{"compound": "orthorhombic ordered GaAs0.75Sb0.25", "space_group": "Pmm2", "system": "point defect V_Ga^0 (next to 4 As), 32-atom cell, from the pure elements", "method": "DFT-PBEsol", "remark": "doubtful", "formation energy E_f [eV]": 3.05}
{"compound": "LuIr3B2", "space_group": "P6/mmm", "system": "neutral B vacancy, 36-atom cell, from the pure elements", "method": "r2SCAN+SOC", "remark": "doubtful: it includes the strain energy of another functional's geometry", "formation energy E_f [eV]": 0.43}
{"compound": "Sb2SSeTe", "system": "neutral S vacancy (site 1 of 2) in a sheet, 20-atom cell, from the pure elements", "method": "DFT (LDA)", "remark": "doubtful: it includes the strain energy of another functional's geometry", "formation energy E_f [eV]": 1.84}
{"compound": "Hf3Pt2NiAl3", "space_group": "P31m", "system": "neutral Ni-on-Pt antisite, 27-atom cell, from the pure elements", "method": "r2SCAN-L", "remark": "doubtful: it includes the strain energy of another functional's geometry", "formation energy E_f [eV]": 1.16}
{"compound": "tetragonal Ti3Co5B2", "space_group": "P4/mbm", "system": "point defect C_i^0, 40-atom cell, from the pure elements", "method": "DFT-HSE06", "remark": "doubtful: it includes the strain energy of another functional's geometry", "formation energy E_f [eV]": 0.71}
{"compound": "orthorhombic Ta2MoN3", "space_group": "Pmc21", "system": "point defect V_N^0 (next to 5 Ta), 24-atom cell, from the pure elements", "method": "OFR2", "remark": "doubtful: it includes the strain energy of another functional's geometry", "formation energy E_f [eV]": 3.45}
{"compound": "hexagonal Ba5Sb3", "space_group": "P63/mcm", "system": "point defect Sb_i^0, 32-atom cell, Sb-rich", "method": "DFT-r2SCAN", "formation energy E_f [eV]": -1.80}
{"compound": "monoclinic ordered ZrSnS3.5Se0.5", "space_group": "Pm", "system": "point defect Zr_i^0, 24-atom cell, from the pure elements", "method": "r2SCAN+D3(BJ)", "formation energy E_f [eV]": -3.42}
{"compound": "hexagonal Ta4AuSiC2", "space_group": "P-6m2", "system": "point defect V_Au^0, 32-atom cell, from the pure elements", "method": "DFT-PBEsol", "formation energy E_f [eV]": 2.45}
{"compound": "Rb2LiAlH6", "space_group": "P-3m1", "system": "neutral Li vacancy, 60-atom cell, from the pure elements", "method": "DFT-r2SCAN", "formation energy E_f [eV]": 3.15}
{"compound": "cubic MgRuCoSi", "space_group": "F-43m", "system": "point defect Si_Mg^0, 32-atom cell, from the pure elements", "method": "DFT-r2SCAN", "formation energy E_f [eV]": -1.97}
{"compound": "ordered Sb2S0.5Se0.5Te2", "system": "point defect V_Sb^0 (site 2 of 4) in a sheet, 20-atom cell, from the pure elements", "method": "revTPSS", "remark": "doubtful: it includes the strain energy of another functional's geometry", "formation energy E_f [eV]": 1.48}
{"compound": "Zr6IrSb2", "space_group": "P31m", "system": "neutral Sb-on-Zr antisite (14-fold site), 27-atom cell, from the pure elements", "method": "r2SCAN+SOC", "formation energy E_f [eV]": 0.93}
{"compound": "Y4PtGa3", "space_group": "P1", "system": "neutral Ga vacancy (site 1 of 3), 32-atom cell, from the pure elements", "method": "DFT-PBEsol", "formation energy E_f [eV]": 2.20}
{"compound": "cubic Cs2AgFeCl6", "space_group": "Fm-3m", "system": "point defect Ag_i^0, 40-atom cell, from the pure elements", "method": "DFT-r2SCAN", "remark": "not the ground state", "formation energy E_f [eV]": 1.07}
{"compound": "cubic Ti3Sn", "space_group": "Pm-3n", "system": "point defect V_Ti^0, 32-atom cell, Sn-rich", "method": "PET-OMAD-S (machine-learned potential)", "formation energy E_f [eV]": 1.22}